First-principles data

DFT (r2SCAN) predicts that PaFe4P12 [Im-3] has a net magnetic moment μ of 0.1 Bohr magnetons per atom. r2SCAN+rVV10 predicts that NbF4 [C2/m] has a volume of 13 Å^3/atom.